amorphous 2:1:3 indium-gallium-zinc oxide, O atom (bonded to 1 In and 2 Ga; 2.95 Å from the defect) at an O vacancy (charge 0; the missing O was bonded to 1 In and 3 Zn; nearest metals In at 1.4 Å, Zn at 1.9 Å, Zn at 2.0 Å, Zn at 2.2 Å and Zn at 3.2 Å) by r2SCAN (remark: not checked against measurements; a learned potential made the glass; with the core hole its sign may differ) → O 1s BE shift (initial state only) vs. mean O BE of the defect-free film 0.07 eV, initial-state O 1s core-level binding energy shift relative to the same atom in the defect-free structure -0.20 eV
tetragonal P42/nmc ZrO2 co-doped with Al on 3.12% of cation sites and Cl on 1.56% of anion sites, unstressed, disorder represented by a single Zr31AlO63Cl quasirandom cell by HSE06 (remark: the same calculation in r2SCAN+rVV10 missed its lab check) → tr(ε^S)/3 (static, relative) 53.0, smallest principal static relative permittivity, strain-clamped 18.6, second-largest principal static permittivity at constant strain 66.8, highest principal static k value at fixed strain 73.6
TiN (Fm-3m), ordered alloy with Mn on 1 of 8 Ti sites, neutral Ti7MnN8 cell of symmetry Fm-3m, in tension along [100], other stresses relaxed by RPBE → true stress at 1% elongation 3.56 GPa, true stress at 2.5% elongation 8.34 GPa, true stress at 5% elongation 14.7 GPa, true stress at 7.5% elongation 19.4 GPa, true stress at 10% elongation 22.2 GPa, true stress at 12.5% elongation 23.3 GPa
SiHCl2* on Si-terminated NbSi2(10-12) precovered by N(CH3)2* at 3.9 nm⁻², periodic surface cell of 1.53 square nanometres by rev-vdW-DF2 (remark: this method missed its lab check on clean surfaces; the surface itself rearranges; the layer rearranges into a higher form than its reference, and a lower one may exist) → ΔE_f (vs. HCl(g), SiH4(g), H2(g)) -1.70 eV, change in adsorption energy relative to the clean surface (positive = weaker binding) 0.79 eV
Al4Sb3As (P-43m), O on As's site, an ordered alloy by r²SCAN+rVV10 with HSE06 band edges (remark: spin-orbit coupling matters here, and is left out; this method missed its lab check) → charge-state transition level (-/+) referenced to the VBM 0.79 eV, charge-state transition level (-/+) under the CBM 0.64 eV
B1-phase AlN with Li occupying 12.5% and Hf occupying 25% of cation sites, unstressed, disorder represented by a single Al30Hf12Li6N48 quasirandom cell by r²SCAN+rVV10 (remark: not checked against measurements) → unit-cell edge length a 4.234 Å
F-terminated amorphous HfO2 (6.7 F nm⁻²), surface Hf atom (bonded to 5 O and F, and to C of the adsorbate; 3.4 Å below the adsorbate-free surface's top heavy atom) beside intact adsorbed Ru(EtCp)2, coverage = 0.84/nm2 by PBEsol ΔSCF on r²SCAN+rVV10 geometries (remark: its lab check passed, but had no case like this; one small patch, and a learned potential made the glass; the surface is metastable, as it has a lower form; its calibration, in a metal, may not carry over; less sure, as electrons probably drifted into a level that the hole pulls down; less sure for a transition metal in a compound) → Hf 4f7/2 binding energy (referenced to the vacuum level of the adsorbate-free surface, calibrated to one measured line) 22.08 eV
amorphous 1:3:6 indium-gallium-zinc oxide, O atom (bonded to 2 Ga and 1 Zn; 3.42 Å from the defect) at an O vacancy with one H 3.7 Å away (charge -1; as H on metal; the missing O was bonded to 1 Ga and 3 Zn; the metals nearest to the vacant site are Ga at 1.3 Å, Ga at 1.7 Å, Zn at 2.3 Å, Zn at 3.3 Å and Zn at 3.4 Å) by LAK on r²SCAN geometries (remark: such values missed their lab check; a learned potential made the glass; metals trap two of the electrons, and in HSE06 such forms are almost never as stable as charge +1) → ¹⁷O C_Q 5.49 MHz
homogeneous gas-phase protolytic reaction between WOCl4 and CH3SH producing WO(CH3S)Cl3 and HCl by ωB97M-V//ωB97X-D3(BJ) → quantum tunnelling correction factor at 100 °C from the Eckart model for the highest transition state 1.3, quantum tunnelling correction factor at 200 °C from the Eckart model for the highest transition state 1.2, quantum tunnelling correction factor at 300 °C from the Eckart model for the highest transition state 1.1, quantum tunnelling correction factor at 400 °C from the Eckart model for the highest transition state 1.1
tetragonal SrTiO3 (I4/mcm), Ir on Ti's site, charge 0, spin 1/2, about C1 symmetry, nucleus: Ti with 6 O at 1.88 to 2.03 Å, 3.91 Å from the atom with the most spin, mean of 2 alike by PBEsol on HSE06 geometries (remark: hardly checked against measurements for such a metal; some of the distortion may be the host's own) → isotropic HFCC of titanium-47 0.83 MHz, axial component of the ⁴⁷Ti hyperfine tensor, (A∥ − a_iso)/2 0.19 MHz
zinc-blende GaAs (F-43m), As on Ga's site next to Si on Ga's site, charge +1 by r2SCAN (remark: such values missed their lab check; one k-point can split like atoms by about 0.3 eV) → initial-state As 3d BE shift vs. pristine bulk (one atom, 1.4 Å from defect center) 0.23 eV, initial-state As 3d BE shift vs. pristine bulk (one atom, 2.1 Å from defect center) 1.16 eV, As 3d ΔBE (initial state, defective minus perfect crystal, 2-atom average at 3.1 Å from the defect center) 0.57 eV, initial-state As 3d core-level binding-energy shift relative to the perfect crystal (single atom 3.3 Å from the defect center, lower value of the 2 inequivalent sites at that distance) 0.49 eV, initial-state As 3d core-level shift (CLS, binding-energy scale) from pristine bulk for one atom in the shell 3.3 Å from the defect center, higher in value of the shell's 2 site classes 0.56 eV, initial-state As 3d BE shift vs. pristine bulk (one atom, 4.3 Å from defect center) 0.47 eV
H diffusion along the Σ5 (001) twist grain boundary in bcc Mo by PBEsol (remark: the same calculation in r2SCAN missed its lab check) → E_m of interstitial H along [310] 0.42 eV, E_m of interstitial H along [-130] 0.42 eV
sapphire (Al2O3), point defect Ru_i, charge +3, spin 1/2, about C1 symmetry, nucleus: Al with 6 O at 1.85 to 1.99 Å, 3.37 Å from the atom with the most spin, the higher in isotropic coupling's size of 2 such by HSE06 → Voronoi spin population of the atom 0.004 electrons, s-projected spin magnetization within the atom's PAW sphere 0.001 electrons, atomic p spin population ρ_p (PAW sphere) 0.002 electrons, atomic d spin population ρ_d (PAW sphere) 0.001 electrons
the aqueous reaction HOCl + SiH(OH)2(GeH3) → HCl + SiH(OH)2(OGeH3), undissociated molecules at 1 mol/L in pure water, no explicit solvent by DLPNO-CCSD(T)/CBS//B3LYP-D4 plus ωB97M-V/SMD solvation (remark: checked against only a few measurements) → reaction Gibbs energy Δ_rG at 25 °C -391.4 kJ mol⁻¹
gaseous SiH2(vinyl), name: dihydrido(vinyl)silicon by binary-encounter-Bethe (BEB) theory on G0W0 levels//ωB97X-D3(BJ) (remark: not checked against measurements) → electron-impact ionisation rate coefficient for Maxwellian electrons at kT = 2 eV 4.6e-16 m³/s, electron-impact ionisation rate coefficient for Maxwellian electrons at kT = 3 eV 3e-15 m³/s, electron-impact ionisation rate coefficient for Maxwellian electrons at kT = 5 eV 1.7e-14 m³/s, electron-impact ionisation rate coefficient for Maxwellian electrons at kT = 10 eV 7.7e-14 m³/s
intermediate in the aqueous cleavage of the Si-H bond of SiH2(GeH3)-H (a cluster model of SiGe) by F⁻ with NH4⁺, 3 further explicit waters, etchant at 1 mol/L, its parts already together, associative path; at this point: adduct by B3LYP-D4/C-PCM → Si–H(leaving group) distance 1.488 Å, length of the new Si-F bond 1.833 Å, angle between the newly formed bond and the leaving-group bond 89 degrees